NaIrS2 in P-3m1, (10-10) surface, 9.4 Å film
functional: DFT (PBEsol)
surface energy: 0.93 J/m²